Calculated properties

clean Cu(111), benzotriazole adsorbed, 0.88 nm² cell, gas at 10 Pa by transition-state theory on optB88-vdW//r²SCAN+rVV10 (remark: not checked against measurements) → log10 of the equilibrium fractional coverage by the intact molecule, ignoring reactions (250 °C) -5.6
InGaZnO$_4$ (amorphous), Ga atom (bonded to 4 O; 2.73 Å from the defect) at interstitial H (charge -1; as a hydroxyl; nearest metals Zn at 2.4 Å, Ga at 2.5 Å, Ga at 2.7 Å, Zn at 2.9 Å and Zn at 2.9 Å) by r²SCAN (remark: such values missed their lab check; a learned potential made the glass; it may ionize in a larger cell; metals trap two of the electrons, and in HSE06 such forms are almost never as stable as charge +1) → quadrupole coupling C_Q of ⁷¹Ga 16.4 MHz, field-gradient asymmetry η 0.73
clean W(110), N atom (in C8H23HfN4; bonded to 2 C and Hf) of reacted Hf(NMe2)4 (split into C8H23HfN4 (on W) and H (on W)), coverage 0.88 per nm² by r²SCAN on r²SCAN+rVV10 geometries (remark: other products may be lower; the hole is probably overscreened in this small cell; a charge-transfer final state, so the main line may lie higher) → Bader charge of N (with the core hole, counting its charge) -1.18 e, adsorbate's gain of Bader electrons with the core hole (which overstates the charge transfer) 0.73
V_O defect in amorphous In-Zn oxide, In/Zn = 1/1, mean over sites by HISS + transition-state theory with r²SCAN prefactors (remark: a learned potential made the glass; not checked against measurements) → log10 of the lowest-barrier hop's rate per second (charge +2, the vacancy moves, at 100 °C) 4.2, log10 of the lowest-barrier hop's rate per second (charge +2, the vacancy moves, at 250 °C) 6.5, log10 of the lowest-barrier hop's rate per second (charge +2, the vacancy moves, at 400 °C) 8.0
dried amorphous SiO$_2$ surface with strained, exposed Si and a free OH density of 1.4 nm⁻², F atom (bonded to Si of the surface) of reacted BF3 (split into BF2 (on O) and F (on Si)), coverage 0.69 per nm² by r²SCAN ΔSCF on r²SCAN+rVV10 geometries (remark: not checked against measurements; one small patch, and a learned potential made the glass; the surface is metastable, as it has a lower form; other products may be lower) → core-level F 1s binding-energy shift (relative to F bonded to B in gaseous BF3) -2.07 eV, initial-state part of the F 1s shift (relative to F bonded to B in gaseous BF3) -0.66 eV, final-state (screening) part of the F 1s shift (relative to F bonded to B in gaseous BF3) -1.41 eV
a-Al$_2$O$_3$ (7.2 OH/nm²), tricarbonyl(trimethylenemethane)ruthenium adsorbed on a full inhibitor layer of acetic acid (bound by AcOH + OH* → C2H3O2* + H2O; 5.4 per nm²), less one molecule per cell,, 1.11 nm² cell by HSE06-D3(BJ)//r²SCAN+rVV10 (remark: not checked against measurements; one patch of a glass that a learned potential made; the reference layer relaxed to a lower form; the slab has a lower form) → molecular adsorption energy (negative if bound) -0.61 eV
a-In–Ga–Zn–O with cation ratio In:Ga:Zn = 2:3:1, O atom (bonded to 1 In, 2 Ga and 1 Zn; 2.69 Å from the defect) at an O vacancy holding one H (charge +1; as H on metal; the missing O was bonded to 1 In and 2 Ga; nearest metals Ga at 1.7 Å, In at 2.0 Å, Ga at 2.8 Å, Ga at 2.9 Å and Ga at 3.3 Å) by r²SCAN (remark: not checked against measurements; a learned potential made the glass; without the cell's charged background, about 0.2 eV higher per unit of positive charge; with the core hole its sign may differ) → initial-state O 1s binding-energy shift (relative to its element's mean in the defect-free film) 0.24 eV, initial-state O 1s binding-energy shift (relative to the same atom without the defect) -0.17 eV
Y/1H-WS$_2$ free-standing monolayer with one S2 double vacancy, both S atoms of a column removed (one Y atom), at the transition state for passing through by r²SCAN+rVV10 → deformation energy of the sheet 7.47 eV
gas-phase dissociative electron attachment e⁻ + Te(tBu)2 → Te(tBu)⁻ + tBu by PBE0-D3(BJ)//ωB97X-D3(BJ) (remark: not checked against measurements) → thermochemical threshold energy at 0 K 0.08 eV
indium interstitial in amorphous SiO$_2$, charge +3, Fermi level at mid-gap, mean over cells' lowest sites by HSE06 on r²SCAN geometries (remark: not checked against measurements; a learned potential made the glass) → solution energy (against a free In atom) 3.73 eV
rutile TiO$_2$/HfO$_2$ (110) superlattice, 2 and 2 cation planes in turn, stress-free, space group P-1 by HSE06 on r²SCAN+rVV10 geometries (remark: not checked against measurements) → calculated band gap 3.93 eV
the gas-phase ion-pair formation e⁻ + BCpCl2 → BCpCl⁺ + Cl⁻ + e⁻ by ωB97M-V//ωB97X-D3(BJ) (remark: not checked against measurements) → thermochemical threshold energy at 0 K 6.32 eV
monoclinic HfO2 (space group P21/c), C on O's site next to Ta on Hf's site, charge -1, at a 4-fold site of O, C1 symmetry, local vibrational mode: the only one, mainly a stretch of Ta-C by r²SCAN → share of the mode's kinetic energy (on the defect's C) 0.84
an isolated pair of neutral Ni and Sr atoms, lowest electronic state found, classical scattering by the repulsive part of the potential, Sr striking Ni at rest, by laboratory energy by scalar-relativistic r²SCAN (remark: not checked against measurements) → nuclear stopping cross section (at 249 eV) 440 eV Å², nuclear stopping cross section (at 748 eV) 847 eV Å², nuclear stopping cross section (at 2493 eV) 1620 eV Å², nuclear stopping cross section (at 7479 eV) 2530 eV Å²
fluorosilicate glass (SiOF) with 7% F (modelled as Si36F8O68), reaction Si-O + HCl → Si-Cl + H-O of one molecule with one Si-O bond, at one 1.6 Å bond picked as typical, with the attacked Si bonded to 3 O and 1 F, and the leaving O to 2 Si at an angle of 136° to the bond by r²SCAN on r²SCAN+rVV10 geometries (remark: the same calculation in r2SCAN+rVV10 missed its lab check on reaction energies; the glass is a bond-switching model) → reaction energy (from the free gas and the empty glass, negative if favourable) 0.94 eV
short-circuited W(110)/Hf$_{0.5}$Zr$_{0.5}$O$_2$(001)/W(110) capacitor with a polar Pca2_1 film, 8 cation planes thick, ordered alloy, bcc W strained to fit the film, abrupt single-domain model, polarization counted from cubic fluorite, with 1/2 O removed for each outermost cation at its top interface, polarized toward the top interface, planes counted from the interface that the polarization points away from by r²SCAN+rVV10 (remark: not checked against measurements) → density of states at the Fermi level in cation plane 7 0.029 per eV per cation, density of states at the Fermi level in cation plane 8 0.29 per eV per cation